Computed values

HSE06 run on CsI₆PuSn (P312) finished: computed minimum direct energy gap = 2.41 eV
HSE06 run on Ca3Al2As4 (Pnnm) finished: computed minimum direct energy gap = 1.46 eV, computed band gap with SOC = 1.39 eV